Calculated properties

Compound & Space group & Case & Theory & Result \\
\hline
Y-Th-Pd compound YThPd$_{2}$ & Pmc2$_{1}$, orthorhombic & - & r2SCAN & formation enthalpy -0.86 eV per atom \\
RuSb & Pnma & - & PBEsol & modulus of elasticity in shear 56 GPa; E 152 GPa \\
ZnBeTe2 & I-42d & elements: metals & r2SCAN+rVV10 & lowest E$_{f}$ (antisite pair) 0.13 eV \\
yttrium bismuth oxide YBiO$_{3}$ & R3c, rhombohedral & - & r2SCAN & self-trapped electron level depth 2.72 eV; energy gain on self-trapping of an excess electron 0.79 eV; electron self-trapping energy at a metal or metalloid site 0.79 eV \\